First-principles data

Q: What does GGA-PBEsol give for cubic titanium dioxide (TiO₂) in Fd3̄m ((001) biaxial strain, ε = +3%) (remark: without LO-TO splitting)?
A: The highest Γ-point phonon frequency is 973 cm-1.
As measured, unstrained TiO2 (rutile, P42/mnm) has a highest zone-centre phonon of 826 cm⁻¹ (Raman-active B2g mode).